Simulation summary

Formula  Space group  Case  Functional  Remark  Result
Au₃Ag₃Sn₂  Pmm2, No. 25  at 10 GPa  GGA-PBEsol  -  largest Sn–ligand distance in the first coordination shell 2.973 angstrom; volumetric strain -7.453 %
ordered W₀.₇₅Mo₀.₂₅Te₂  Pmm2, No. 25  +3% biaxial strain in the (010) plane  rev-vdW-DF2  doubtful  hole effective mass m_h* harmonically averaged over directions 1.111 mₑ; E_strained − E_unstrained 20.34 meV atom⁻¹
Ni₃Ga₄  C2/m, No. 12  -  GGA-PBE  -  Ga-site bond length averaged over the 5 nearest neighbours 2.482 angstrom
Mg₃Ru₂  P4₁32, No. 213  +1% biaxial strain in the (001) plane  SCAN  -  calculated electronic band gap 0.00 eV
GeSiO4  C2  +2.4% biaxial strain in the (001) plane  MACE-MPA-0 (machine-learned potential)  -  volume per atom 17.3 Å3/atom
ordered Hf₀.₅Zr₀.₅O₂  I4₁/a, No. 88  -  GGA-PBE  -  calculated minimum direct band gap 4.417 eV
SnSi5C6  Cm  -1.2% biaxial strain in the (001) plane  GFN1-xTB (tight binding)  -  calculated electronic band gap 1.66 eV
Zn₆Se₅Te  R3, No. 146  -  DFT-LDA  -  hole effective mass m_h* harmonically averaged over directions 0.248 mₑ
ordered Ge₀.₂₅Si₀.₇₅O₂  C2, No. 5  +3% biaxial strain in the (001) plane  HSE06@PBE  -  calculated electronic band gap 6.30 eV
ZnCdAl₄O₈  F-43m, No. 216  -  r²SCAN  -  heat of formation -2.83 eV/atom
FeCo₂Pt₂  I4/mmm, No. 139  on the lattice of FeCo2Ni2  GGA-PBE  -  average nearest-neighbor distance ⟨d_NN⟩ 2.416 angstrom; Pt-site bond length averaged over the 12 nearest neighbours 2.594 angstrom
SnZnO₂  P-4m2, No. 115  -  PBE+U  -  average DOS within approximately ±0.2 eV of the Fermi level 0.056 states/eV per atom